Computed values

compound; case; functional; remark; out-of-plane electric field E_film (negative if opposed to the polarization P) [MV/cm]
polar Pca2_1 Hf0.5Zr0.5O2(001) slab between the (110) faces of two tungsten electrodes shorted together; 8 cation monolayers, chemically ordered alloy, epitaxially strained bcc W, ideal abrupt monodomain, nonpolar reference cubic fluorite, Ti substituted for the electrode metal in the plane next to the film at the top interface, P pointing into the top interface; r2SCAN+rVV10; "not checked against measurements; a band edge is near the Fermi level in r2SCAN+rVV10, so carriers may spill into the film"; -6.2